Calculated properties

BaPdZn$_2$(11$\bar{2}$0) surface in R3m, no. 160, 4.4 Å film
functional: r²SCAN
E$_{vac}$ − E$_F$: 2.40 eV

BaMgAg(001) surface in Pnma, no. 62, 13.5 Å film
functional: GGA-PBEsol
E$_{vac}$ − E$_F$: 2.32 eV

Nb$_2$Te$_3$(100) surface in C2/m, no. 12, 18.6 Å film
functional: v2-sregTM
E$_{vac}$ − E$_F$: 4.65 eV

Ti$_4$CO(110) surface in I4$_1$md, no. 109, 9.9 Å film
functional: LDA
E$_{vac}$ − E$_F$: 2.71 eV

Cu$_2$ZrTe$_3$(001) surface in C2/m, no. 12, 21.4 Å film
functional: BEEF-vdW
E$_{vac}$ − E$_F$: 4.44 eV

Nb$_5$Mo$_4$Ru(110) surface in P4/mmm, no. 123, 9.0 Å film
functional: HSE
E$_{vac}$ − E$_F$: 4.54 eV

HfNi$_3$Zn$_2$(10$\bar{1}$0) surface in P$\bar{3}$m1, no. 164, 10.8 Å film
functional: optPBE-vdW
E$_{vac}$ − E$_F$: 4.04 eV

TaNb$_2$Mn$_3$(110) surface in P4/mmm, no. 123, 4.3 Å film
functional: r²SCAN
E$_{vac}$ − E$_F$: 4.42 eV

Co$_4$Ni(010) surface in Immm, no. 71, 3.5 Å film
functional: HSE12s
remark: doubtful: the cells may be in different spin or electronic states, so their differences needn't come from the stated change
E$_{vac}$ − E$_F$: 3.84 eV

Sc$_5$PtAu$_4$(110) surface in P4/mmm, no. 123, 9.4 Å film
functional: r²SCAN
E$_{vac}$ − E$_F$: 3.67 eV

Fe7Ni3, (100) film, about 13 Å thick ({110} on the underlying cubic axes), with Ru for the outermost Fe
functional: GGA-PBEsol
E$_{vac}$ − E$_F$: 4.66 eV

TiNbGe2Si2 in C2, (100) surface, 8.5 Å film
functional: GGA-PBEsol
E$_{vac}$ − E$_F$: 4.29 eV

Mg2RuIn in P63/mmc, (0001) surface, 16.7 Å film
functional: GGA-PBEsol
E$_{vac}$ − E$_F$: 3.31 eV

HfGaAl(100) surface in P4/nmm, no. 129, 5.8 Å film
functional: GGA-PBEsol
E$_{vac}$ − E$_F$: 4.18 eV

Pd$_6$NiAl$_2$, film, in (001) orientation,, about 12 Å thick ({110} on the underlying tetragonal axes), with Ga for the outermost Al
functional: GGA-PBEsol
E$_{vac}$ − E$_F$: 4.93 eV

AsTe$_2$(10$\bar{1}$1) surface in P$\bar{3}$m1, no. 164, 15.0 Å film
functional: PBEsol+D3(BJ)
E$_{vac}$ − E$_F$: 4.58 eV

GdPdBi, film, in (110) orientation,, about 12 Å thick, with Y for the outermost Gd
functional: r²SCAN
E$_{vac}$ − E$_F$: 3.66 eV

IrPt(001) surface in I4$_1$/amd, no. 141, 3.9 Å film
functional: HSE
E$_{vac}$ − E$_F$: 5.92 eV

TiIrZnGa(110) surface in F$\bar{4}$3m, no. 216, 6.5 Å film
functional: HSE
remark: doubtful
E$_{vac}$ − E$_F$: 4.44 eV

Ag$_2$CuAl$_2$(10$\bar{1}$1) surface in R$\bar{3}$m, no. 166, 7.4 Å film
functional: r²SCAN
E$_{vac}$ − E$_F$: 4.17 eV

AuAg$_4$Sn, film, in (010) orientation,, about 9 Å thick (on the ordered crystal's own axes), with In for the outermost Sn
functional: PBEsol+D3
E$_{vac}$ − E$_F$: 4.26 eV

AuSn$_3$Sb(001) surface in P2$_1$/c, no. 14, 11.9 Å film
functional: BEEF-vdW
E$_{vac}$ − E$_F$: 4.32 eV

AgCu$_2$, film, in (11$\bar{2}$0) orientation,, about 8 Å thick ({211} on the underlying cubic axes), with Pt for the outermost Ag
functional: GGA-PBEsol
remark: doubtful
E$_{vac}$ − E$_F$: 4.89 eV

NiV$_2$S$_4$(001) surface in C2/m, no. 12, 10.4 Å film
functional: GGA-PBEsol
E$_{vac}$ − E$_F$: 5.22 eV